Computed values

NaCl-type AlN with In substituting 25% of the cations, stress-free, one quasi-random Al36In12N48 cell by r²SCAN+rVV10 (remark: this method missed its lab check) -> energy relative to the wurtzite phase 462.5 meV per formula unit
the reaction COOH* → CO* + OH* on Ru(10-15) by harmonic transition-state theory on rev-vdW-DF2 (remark: this method missed its lab check on barriers) -> log10 kf(200 °C) in s⁻¹ 9.8, log10 kf(300 °C) in s⁻¹ 10.5, log10 kf(400 °C) in s⁻¹ 10.9, log10 of the reverse rate constant in s⁻¹ at 300 °C, per site at unit coverages -0.6
vacant N site near the interface of SiO2 on both polar faces of Al0.25Ga0.75N, 1.3 Å into the Al0.25Ga0.75N from interface 1, the metal face, (0001), of Al0.25Ga0.75N against SiO2, total charge +1, reaction: the N vacancy + H2 → 2 H on its cations by DFT-HSE06 (remark: one path at one site in one model; not checked against measurements) -> Ea (forward) 1.19 eV, activation energy for the reverse reaction, Ea,r 1.64 eV, reaction energy, ΔE -0.45 eV
sinoite (disilicon dinitride oxide), aluminum substituting for silicon by DFT-HSE06 (remark: a lower state may be missing; a charge may not be stable; a further charge may be stable; not checked against measurements) -> maximum stable charge state 1 e
amorphous InGaZn4O7 capped with amorphous Al2O3, Al atom (bonded to 5 O at 1.77 to 1.96 Å; 1.8 Å into the amorphous Al2O3 from the interface) in a stack by DFT-HSE06 (remark: one small model of the interface) -> ground-state Al partial charge from intrinsic atomic orbitals 1.22 e
reaction Ir(MeCp)* + O* → Ir* + cyclo[C(CH3)(O)CHCHCHCH]* on Ir(111) by RPBE//rev-vdW-DF2 (remark: the saddle is only one stage's, and another may be higher; a much lower path may exist; DFT didn't follow the whole path) -> reaction barrier referenced to the separately adsorbed reactants 2.55 eV
rutile TiO2 with 2 Sc for Ti and 1 O vacancy in 8 formula units, lowest arrangement found, (110) film clamped to the lattice of SnO2, space group Cm by r²SCAN+rVV10 (remark: not checked against measurements; for one orientation of the dopants) -> effective number of neighbours coordinating scandium 5.9, maximum deviation of scandium from its ideal crystallographic position 0.09 angstrom, maximum deviation of oxygen from its ideal crystallographic position 0.20 angstrom
Rh(CH2CHCH2)3 adsorbed on Rh(111) precovered with 12.7 H per nm², 1.57 nm² cell by RPBE//rev-vdW-DF2 (remark: the same calculation in rev-vdW-DF2 missed its lab check on clean surfaces; it may split as it lands) -> ΔΔE_ads vs. clean surface (positive = weaker binding) 0.22 eV